DFT results

Q: What does v2-sregTM give for a neutral yttrium vacancy (V$_\text{Y}$) in YZrPSe (space group R3m, #160) (simulation box of 28 atoms)?
A: The density of states within about 0.4 eV of the Fermi energy is 0.378 states/eV per atom.

Task: estimate the r2SCAN+rVV10+SOC result for a CaAuAs(11$\bar{2}$0) slab (space group P$\bar{6}$m2, #187) (6.5-Å-thick slab) (remark: doubtful: it includes the strain energy of another functional's geometry).
Answer: surface energy per unit area 1.01 J/m^2

Q: What does HSE give for a neutral Mg vacancy (9-fold site) in SrMg5Zn2 (space group Immm) (24-atom cell, from the pure elements) (remark: doubtful: it includes the strain energy of another functional's geometry)?
A: The E$_{form}$ is 1.11 eV.

Q: What does SOGGA give for a neutral indium vacancy (V$_\text{In}$) in ZrCoZnIn (space group F$\bar{4}$3m, #216) (simulation box of 32 atoms)?
A: The density of states within about 0.4 eV of the Fermi energy is 0.815 states/eV per atom.

Task: estimate the r²SCAN result for lead substituting for aluminum (Pb$_\text{Al}$) in Rh$_{3}$Al (space group I4/mmm, #139) (1/8 substitution).
Answer: density of states within about 0.4 eV of the Fermi energy 0.848 states/eV per atom

Task: estimate the HISS+SOC result for RaCa$_{2}$Sb$_{2}$ (space group P$\bar{3}$m1, #164).
Answer: calculated direct band gap 2.311 eV and direction-averaged hole mass m$_{h}$ (harmonic mean) 0.467 m_e

Q: What does sX-LDA give for the (11-20) surface of CsHSe (space group R3m) (14.0 Å film)?
A: The calculated band gap E$_{g}$ is 3.15 eV.

Task: estimate the GGA-PBEsol result for a neutral manganese-on-magnesium antisite defect (Mn$_\text{Mg}$) in Mg$_{3}$MnN$_{3}$ (space group P3, #143) (simulation box of 42 atoms).
Answer: mean radial shift ⟨Δr⟩ of the defect's first neighbours (negative if inward) -0.101 angstrom and max. displacement of host atoms 0.148 angstrom

Task: estimate the HSE result for a FeGaGe(010) slab (space group Fddd, #70) (4.3-Å-thick slab).
Answer: calculated band gap E$_{g}$ 0.00 eV

Task: estimate the vdW-DF-C09 result for a Ti$_{6}$MoCo$_{5}$(010) slab (space group Cmmm, #65) (6.3-Å-thick slab) (remark: doubtful: it includes the strain energy of another functional's geometry).
Answer: surface energy per unit area 2.59 J/m^2

Q: What does GGA-PBEsol give for sulfur substituting for selenium (S$_\text{Se}$) in Cu$_{5}$Se$_{2}$O (space group P2$_{1}$/m, #11) (1/8 substitution)?
A: The energy of substitution is -0.24 eV.

Task: estimate the BEEF-vdW result for aluminum substituting for silicon (Al$_\text{Si}$) in CeMo$_{2}$CSi$_{2}$ (space group P4/mmm, #123) (1/8 substitution).
Answer: energy of substitution 0.58 eV

Task: estimate the r²SCAN result for Ag substituting for Cd in CdSe (space group Fm-3m) (1 in 16).
Answer: unit-cell parameter a 5.677 angstrom, average bond length at the dopant site (6 nearest neighbors) 2.857 angstrom and volume change per atom -0.467 %

Task: estimate the GGA-PBEsol result for a Sr$_{4}$Sb$_{2}$O(100) slab (space group I4mm, #107) (9.9-Å-thick slab).
Answer: ionisation energy 2.77 eV

Q: What does WC give for an InP(110) slab (18.7-Å-thick slab) (remark: doubtful: it includes the strain energy of another functional's geometry)?
A: The surface energy per unit area is 0.72 J/m^2.
As measured, it has a surface energy of 0.86 J/m² ((110) face, fracture surface energy).

Task: estimate the rev-vdW-DF2 result for a tetragonal CsO$_{2}$(001) slab (space group I4/mmm, #139) (17.9-Å-thick slab).
Answer: vacuum work function 4.33 eV